First-principles data

Q: What does PET-OMat-S (machine-learned potential) give for TaNb₃C₂N₂ [I4/mmm] (biaxial ε_∥ = -1.5%, (001) plane)?
A: The volume is 11 Å3/atom.

Task: estimate the DFT (PBEsol) result for Fe₃C (iron carbide) [Pnma] (biaxial ε_∥ = -1.5%, (100) plane).
Answer: total magnetic moment per atom 1.3 μ_B/atom
In experiments on unstrained Fe3C (cementite, Pnma), the saturation moment per atom is 1.2 μB (291 K, average per Fe atom at 18 C).

Q: What does DFT (PBEsol) give for CdHgAsBr [R3m] (-1.2% uniaxial strain along [0001])?
A: The unit-cell edge length a is 4.473 Å, the unit-cell edge length c is 21.20 Å, the density is 6.342 g cm⁻³, the ⟨d_NN⟩ is 2.628 Å, the minimum distance from Cd to its nearest neighbors is 2.594 Å and the maximum first-shell bond length around cadmium is 2.594 Å.

Q: What does r2SCAN meta-GGA give for CrNbS₄ (chromium niobium sulfide) [P6̄m2] (remark: doubtful)?
A: The density of states within about 0.2 eV of the Fermi energy is 0.459 states/eV per atom.

Q: What does DFT (PBE) give for K₃Ru₂OBr₁₀ [I4/mmm]?
A: The density of states within about 0.4 eV of the Fermi energy is 0.565 states/eV per atom.

Q: What does DFT (PBE) give for HfSiSe₄ [P4̄m2] (remark: without LO-TO splitting)?
A: The highest phonon wavenumber at q = 0 (without LO–TO splitting) is 247 cm-1.

Task: estimate the DFT (PBE) result for HfSi₂GeO₈ [P2/m].
Answer: volume 10 Å3/atom

Q: What does SevenNet-l3i5 (machine-learned potential) give for Au₂S₃I [R3̄m] (remark: without LO-TO splitting)?
A: The highest phonon wavenumber at q = 0 (without LO–TO splitting) is 300 cm-1.

Task: estimate the DFT (PBEsol) result for α-gallium(III) nitride (biaxial ε_∥ = +1.5%, (112̄0) plane).
Answer: lowest zone-center optical phonon frequency (negative if imaginary) 135.5 cm-1

Q: What does SevenNet-0+D3(BJ) (machine-learned potential) give for GaSBr [Pmmn] (under uniaxial strain of -1.2% in the [010] direction)?
A: The strain energy per atom is 0.537 meV/atom and the σ (uniaxial, tension positive) is -0.609 GPa.

Task: estimate the DFT (PBE) result for Cs₂Ag₂Br₅I [Fmm2] (remark: doubtful).
Answer: G_H 3.56 GPa, isotropic Young's modulus in the Voigt–Reuss–Hill (VRH) scheme 9.74 GPa, isotropic Poisson ratio (VRH) 0.368, longitudinal sound velocity v_l (polycrystalline) 1.936 km/s, polycrystalline transverse sound velocity 0.884 km/s and Debye temperature derived from elastic moduli 89.21 K

Q: What does DFT (PBE) give for Sr₂RuSnO₆ (strontium ruthenium tin oxide) [I4/m] (under uniaxial strain of +2.4% in the [100] direction) (remark: not the ground state)?
A: The density of states within about 0.2 eV of the Fermi energy is 0.349 states/eV per atom, the electron spin polarization in an energy window around E_F is -99.45 %, the highest spin magnetic moment among all atomic sites is 1.419 μ_B, the strain energy per atom is 3.043 meV/atom and the σ (uniaxial, tension positive) is 3.648 GPa.

Q: What does DFT (PBE) give for Ba₂GaFeO₄F₂ [I4/mmm]?
A: The volume is 14 Å3/atom.

Q: What does DFT (PBEsol) give for ordered Al₀.₇₅Ga₀.₂₅P [Cm] (remark: without LO-TO splitting)?
A: The highest phonon wavenumber at q = 0 (without LO–TO splitting) is 434 cm-1.

Q: What does DFT (PBEsol) give for NaBiS₂ (sodium bismuth sulfide) [I4₁/amd] (biaxial ε_∥ = +2%, (001) plane)?
A: The volume is 24 Å3/atom.

Q: What does vdW-DF-cx give for 1T-PtSe2 [P-3m1] (-1% biaxial strain in the (0001) plane)?
A: The density of states within about 0.2 eV of the Fermi energy is 0.245 states/eV per atom, the average electron speed at the Fermi level is 4.494 10⁵ m/s, the strain energy per atom is 2.322 meV/atom and the mean biaxial stress (tension positive) is -1.866 GPa.

Q: What does DFT-LDA give for ZrVN₂ (zirconium vanadium nitride) [P4/mmm] (fixed ZrNbN₂ cell) (remark: doubtful)?
A: The electron spin polarization in an energy window around E_F is 24.15 % and the highest spin magnetic moment among all atomic sites is 0.499 μ_B.

Task: estimate the PET-MAD-S 1.6 (machine-learned potential) result for ordered Mg₀.₅Zn₀.₅O [Cm] (biaxial ε_∥ = -1%, (100) plane).
Answer: volume 12 Å3/atom

Q: What does HSE06@PBE give for a sheet of GeS (germanium monosulfide)?
A: The theoretical minimum direct band gap is 2.051 eV.

Q: What does rSCAN give for β-silicon carbide (biaxial ε_∥ = +3%, (111) plane)?
A: The strain energy per atom is 33.36 meV/atom and the mean biaxial stress (tension positive) is 16.36 GPa.

Task: estimate the DFT (PBEsol) result for the Ga-Al compound GaAl₂ [P3̄m1] (biaxial ε_∥ = -1.2%, (0001) plane).
Answer: density of states within about 0.2 eV of the Fermi energy 0.385 states/eV per atom, average electron speed at the Fermi level 13.52 10⁵ m/s and strain energy per atom 2.975 meV/atom

Q: What does AM05 give for ZrNbN₂ (zirconium niobium nitride) [P4/mmm]?
A: The density of states within about 0.2 eV of the Fermi energy is 0.451 states/eV per atom.

Q: What does LDA (VWN) give for CaZn₂Si₂ (calcium zinc silicide) [P4/nmm]?
A: The theoretical energy band gap is 0.0 eV.

Q: What does DFT (PBE) give for CdCrF₄ (cadmium chromium fluoride) [I4/mcm]?
A: The volume is 13 Å3/atom.